{"formula": "clean ruthenium (0001) surface", "case": "inhibitor layer of 1,3-dimethylimidazol-2-ylidene (bound by IMe → C5H7N2* + ½ H2), in-plane cell area 1.57 nm²", "xc": "rev-vdW-DF2//r²SCAN+rVV10", "remark": "r2SCAN+rVV10 missed its lab check on layers' densities and losses", "differential reaction energy per molecule between coverages of 0 and 0.6 nm⁻² [eV]": -2.42, "differential reaction energy per molecule between coverages of 0.6 and 1.3 nm⁻² [eV]": -2.28, "differential reaction energy per molecule between coverages of 1.3 and 1.9 nm⁻² [eV]": -2.06, "differential reaction energy per molecule between coverages of 1.9 and 2.5 nm⁻² [eV]": -2.06, "differential reaction energy per molecule between coverages of 2.5 and 3.2 nm⁻² [eV]": -1.75, "differential reaction energy per molecule between coverages of 3.2 and 3.8 nm⁻² [eV]": -0.62}
{"formula": "CHCHCHCC* dissociation to CHCHCH* and C2* on Si-precovered, Si-terminated CoSi₂(111) (16.1 added atoms/nm²)", "case": "slab cell with a surface area of 1.12 nm²", "xc": "harmonic transition-state theory on r²SCAN+rVV10//rev-vdW-DF2", "remark": "the same calculation in rev-vdW-DF2 missed its lab check on clean surfaces' barriers; the surface itself rearranges; the products may have a lower form, or attract", "base-10 logarithm of the per-site reverse rate constant in s⁻¹ at 300 °C and unit coverages": 8.6}
{"formula": "gaseous SbHF2⁺", "case": "doublet, rearranged, cation of: difluorohydridoantimony", "xc": "ωB97X-D3(BJ)", "lowest Hirshfeld spin population on a single F atom": 0.02, "highest F Hirshfeld spin population": 0.06}
{"formula": "diamond cubic Si", "case": "As_Si–Fᵢ pair, charge +1, spin 1/2, about Cs symmetry, nucleus: Si with 4 Si at 2.35 to 2.36 Å, 4.4 Å from the atom with the most spin", "xc": "r²SCAN on HSE06 geometries", "remark": "this charge is never the stable one; probably depends on the cell's size", "net spin within the atom's Voronoi cell [electrons]": 0.003}